DFT results

A Br atom (bonded to Ti, and to Al of the surface; Br-Ti 2.77 Å, Br-surface Al 2.39 Å; one of 2 alike) of intact adsorbed TiBr4 on clean (0001)-oriented α-Al₂O₃ surface (surface coverage 0.73 nm⁻²) was studied in HSE06 ΔSCF on r²SCAN+rVV10 geometries (remark: not checked against measurements; partly dissociated, with a bond stretched by over 18%), where its Br 3d5/2 binding energy minus that of Br bonded to Ti in gaseous TiBr₄ equals -1.69 eV.